{"compound": "gaseous Y(NH2)(OEt)2", "system": "name: amidodiethoxoyttrium", "method": "ωB97X-D3(BJ)", "Hirshfeld partial charge on yttrium [e]": 0.94, "Hirshfeld charge of the amido ligand [e]": -0.30, "Hirshfeld q(OEt) per ligand [e]": -0.32}